magnesium aluminate spinel (Fd-3m) by HSEsol -> computed min. direct gap 7.111 eV